Simulation summary

Nb at the Σ7 (0001) twist grain boundary in hcp Ru, most stable site, one solute atom per 1.33 nm²
functional: DFT-r2SCAN
r_min(Nb–Ru) measured from the solute: 2.60 Å
Bader partial charge of the Nb impurity atom: 1.30 e
Voronoi volume of the Nb solute: 14.5 Å^3